Computed values

crystal; symmetry; system; method; E_vac − EF [eV]
rhombohedral Fe1 Ni1; No. 166; (10-10) surface plane, d_slab = 5.7 Å; GGA-PBEsol; 4.70